| Compound | Space group | System | Theory | Isotropic ¹³C hyperfine coupling constant [MHz] | Dipolar part of the ¹³C hyperfine interaction, (A∥ − A_iso)/2 [MHz] | N↑ − N↓ in the atom's Voronoi cell [electrons] | net s-electron spin within the atom's projector augmented-wave sphere [electrons] | Spin-up minus spin-down p occupation in the atom's PAW sphere [electrons] |
|---|---|---|---|---|---|---|---|---|
| 4H-CSi | P6₃mc | complex of a P substitutional on Si and a C-site vacancy (P_Si–V_C), 4H polytype, charge 0, spin 1/2, on the quasi-cubic site of C and the quasi-cubic site of Si, about Cs symmetry, nucleus: C with 4 Si at 1.87 to 1.89 Å, 1.89 Å from the atom with the most spin, mean of 2 alike | HSE06 | 19.5 | 3.60 | 0.039 | 0.003 | 0.015 |